| crystal | space group | system | method | remark | result |
|---|---|---|---|---|---|
| RbLaW2O8 | C2/m | holes | HSE06 + spin-orbit coupling | The holes are so heavy that they may hop rather than move in bands, which the calculation assumes | S at carrier concentration 1e+18 cm⁻³ and T = 600 K 756 μV K⁻¹; S at carrier concentration 1e+19 cm⁻³ and T = 600 K 557 μV K⁻¹; S at carrier concentration 1e+20 cm⁻³ and T = 600 K 359 μV K⁻¹; S at carrier concentration 1e+21 cm⁻³ and T = 600 K 160 μV K⁻¹ |
| Sr₂ScAlSe₅ | Cmc2₁ | - | r2SCAN+rVV10 and r2SCAN | signs depend on the cell's orientation | e$_{15}$ component of the piezoelectric stress tensor 0.13 C/m2; e$_{24}$ component of the piezoelectric stress tensor 0.01 C/m2; e$_{31}$ component of the piezoelectric stress tensor 0.05 C/m2; e$_{32}$ component of the piezoelectric stress tensor 0.30 C/m2; e$_{33}$ component of the piezoelectric stress tensor 0.02 C/m2 |
| Pr$_{2}$TiO$_{5}$ | Pnma, #62 | - | r²SCAN | - | mean vibrational wavenumber of the Pr sublattice 141 cm-1; mean vibrational wavenumber of the Ti sublattice 350 cm-1; mean vibrational wavenumber of the O sublattice 406 cm-1 |
| MnTiSb$_{2}$O$_{8}$ | Cmmm, #65 | - | r2SCAN+U and HSE06 | - | electronic part of the relative permittivity (ε$_{el}$) 4.59; lattice contribution to the static dielectric constant 14.4; refr. index 2.14; optical anisotropy Δn 0.169; optical reflectivity at photon energies below E$_{g}$ 0.132; electronic dipole polarizability 17.9 Å³ per formula unit |
| Y2Ti2O5Se2 | I4/mmm | - | r²SCAN | - | heat of formation -3.11 eV per atom |
| Al$_{5}$C$_{3}$N | P6$_{3}$mc, #186 | - | r2SCAN + spin-orbit coupling | The undoped crystal's own electrons and holes change the coefficient by 10 μV/K or more up to 10¹⁸ per cm³ at 900 K, and the second set's often at heavier doping and lower temperature too. Those values hang on the gap, and on giving electrons and holes the same relaxation time. r2SCAN usually makes a gap too narrow. HSE06 gives these bands a gap of 1.62 eV | S (undoped, τ ∝ 1/DOS, 600 K) -938 μV K⁻¹; S (undoped, τ ∝ 1/DOS, 900 K) -629 μV K⁻¹ |
| m-lanthanum vanadate | - | at 300 K | r²SCAN | - | ω at 50% κ$_{ph}$ accumulation (100 nm grains) 61 cm-1; ω at 90% κ$_{ph}$ accumulation (100 nm grains) 350 cm-1 |
| Ga2AlVO6 | C2/c | - | r2SCAN+U | - | frequency of the highest phonon mode 812 cm-1; ω$_{LO}$,max at Γ 806 cm-1; average phonon wavenumber 424 cm-1; Debye temperature from the mean lattice vibrational frequency 814 K; largest phonon DOS gap 0 cm-1; ZPE 78.9 meV atom⁻¹ |
| SrTi2O5 | C2 | at 300 K | r²SCAN | - | median free path of the heat carriers 1.8 nm; median velocity of the phonons responsible for heat conduction 2.6 km s⁻¹; median relaxation time τ of the heat carriers 0.98 ps |
| TlBF$_{4}$ (thallium(I) tetrafluoroborate) | Pnma, #62 | - | r²SCAN | - | total (electronic + ionic) dielectric constant 9.1 |
| CuMnF$_{6}$ | R$\bar{3}$, #148 | - | r2SCAN+U and HSE06 | - | total (electronic + ionic) dielectric constant 5.9 |
| MgIrTaO$_{6}$ | P4$_{2}$nm, #102 | - | r²SCAN | - | rms vibrational amplitude of magnesium in the c direction at 298 K 0.065 Å; rms vibrational amplitude of magnesium in a direction perpendicular to c at 298 K 0.074 Å; rms vibrational amplitude of iridium in the c direction at 298 K 0.048 Å; rms vibrational amplitude of iridium in a direction perpendicular to c at 298 K 0.051 Å; rms vibrational amplitude of tantalum in the c direction at 298 K 0.063 Å; rms vibrational amplitude of tantalum in a direction perpendicular to c at 298 K 0.060 Å |